Compound & Space group & Theory & Coefficient of direct absorption for 589 nm light [per μm] & Ideal PCE at 0.5 μm absorber thickness (direct transitions only) [%] \\
\hline
Ca6MoO8 & I4/mmm & r²SCAN+U shifted to the HSE06 gap & 0.0058 & 1.1 \\
K2NiCl6 & Fm-3m & r²SCAN+U+rVV10 shifted to the HSE06 gap & 0.23 & 12.8 \\
barium americium oxide Ba6AmO8 & Fm-3m & r²SCAN shifted to the HSE06 gap & 0.00 & 7.2 \\
ZnCoFe4O8 & F-43m & r²SCAN+U shifted to the HSE06 gap & 0.00 & 4.2 \\
Sr2AuAs & Fm-3m & r²SCAN+rVV10 shifted to the HSE06 gap & 36 & 19.9 \\
HgRb2Po & Fm-3m & r²SCAN+rVV10 shifted to the HSE06 gap & 0.00 & 14.4 \\
calcium niobium oxide Ca6NbO8 & Fm-3m & r²SCAN shifted to the HSE06 gap & 0.036 & 11.8 \\
Rb3AsSe16 & Fd-3 & r²SCAN+rVV10 shifted to the HSE06 gap & 5.9 & 21.6 \\
Cs2AgAmBr6 & Fm-3m & r²SCAN+rVV10 shifted to the HSE06 gap & 0.57 & 18.1 \\
cesium calcium tin bromide Cs4CaSn3Br12 & Im-3m & r²SCAN+rVV10 shifted to the HSE06 gap & 3.6 & 23.3 \\
Cs6OTe2 & Fm-3m & r²SCAN+rVV10 shifted to the HSE06 gap & 0.00 & 5.9 \\
MoSAt & F-43m & r²SCAN shifted to the HSE06 gap + SOC & 16 & 11.5 \\
cesium silver bismuth iodide double perovskite & - & r²SCAN+rVV10 shifted to the HSE06 gap & 0.00 & 7.2 \\
LiGaRh4O8 & F-43m & r²SCAN shifted to the HSE06 gap & 0.00 & 7.0 \\
cesium calcium tin chloride Cs4CaSn3Cl12 & Im-3m & r²SCAN shifted to the HSE06 gap + SOC & 0.46 & 17.9 \\
antiperovskite PbCa3O & Pm-3m & r²SCAN shifted to the HSE06 gap & 28 & 9.9 \\
LiLuNiSn & F-43m & r²SCAN shifted to the HSE06 gap & 57 & 11.4 \\
TmPtSb & F-43m & r²SCAN shifted to the HSE06 gap & 25 & 18.7 \\
thallium uranium sulfide TlUS3 & Pm-3m & r²SCAN+rVV10 shifted to the HSE06 gap & 27 & 30.0 \\
rock-salt chromium nitride & - & r²SCAN shifted to the HSE06 gap & 9.5 & 17.9 \\
francium telluride Fr2Te & Fm-3m & r²SCAN+rVV10 shifted to the HSE06 gap & 0.00 & 7.0 \\
Sr2NiHfO6 & Fm-3m & r²SCAN+U shifted to the HSE06 gap & 0.00 & 7.2 \\
rubidium silver titanium selenide RbAg3TiSe4 & P-43m & r²SCAN+rVV10 shifted to the HSE06 gap & 0.00 & 4.5 \\
TaIrCuAl & F-43m & r²SCAN shifted to the HSE06 gap & 38 & 9.1 \\
silver indium chromium selenide AgInCr4Se8 & F-43m & r²SCAN shifted to the HSE06 gap & 22 & 15.3 \\
UFe4P12 & Im-3 & r²SCAN shifted to the HSE06 gap & 11 & 22.6 \\
cesium calcium plutonium oxide Cs4CaPu3O12 & Im-3m & r²SCAN shifted to the HSE06 gap & 7.8 & 18.2 \\
intermetallic TiRuAl2 & F-43m & r²SCAN shifted to the HSE06 gap & 92 & 25.0 \\
MoSBr & F-43m & r²SCAN shifted to the HSE06 gap & 0.93 & 18.3 \\
actinium uranium nitride AcUN3 & Pm-3m & r²SCAN shifted to the HSE06 gap + SOC & 3.9 & 18.4 \\
full-Heusler ZrFe2Si & - & r²SCAN shifted to the HSE06 gap & 0.00 & 19.4 \\
Ca6RuO8 & Fm-3m & r²SCAN shifted to the HSE06 gap & 0.00 & 1.3 \\